Calculated properties

Formula & Space group & System & Theory & Remark & Energy of substitution [eV] \\
\hline
Cu2WP2Cl2 & - & Ta substitutional on W (Ta_{W}) in a sheet, site fraction 1/4 & r2SCAN+rVV10 & doubtful: it includes the strain energy of another functional's geometry & -1.17 \\
Pt5InP & P4/mmm & Ag substituting for In, 1 in 4 & DFT (PBEsol) & - & 1.64 \\
NbW2MoS8 & P3m1, no. 156 & Bi substitutional on W (Bi_{W}) (site 1 of 2), site fraction 1/6 & PBE+D3(BJ) & - & 5.35 \\
MgCdSnSiO6 & R3, no. 146 & Au substitutional on Mg (Au_{Mg}), site fraction 1/4 & MACE-MPA-0 (machine-learned potential) & - & 7.24 \\
GeSi3O8 & Immm & Sb substituting for Ge, 1 in 4 & MACE-MPA-0 (machine-learned potential) & - & 2.37 \\
Hf4Se7Te & Pm & P substituting for Se (site 4 of 7), 1 in 14 & DFT (PBE) & doubtful: it includes the strain energy of another functional's geometry & 1.78 \\
RhCuAl2 & P4/mmm, no. 123 & Zn substitutional on Al (Zn_{Al}), site fraction 1/16 & SevenNet-0 (machine-learned potential) & doubtful: it relaxed to a cell whose proportions differ from the given one's by over 8% & 0.55 \\
Ba3N & P63/mcm & La substituting for Ba, 1 in 18 & BLYP & - & -0.48 \\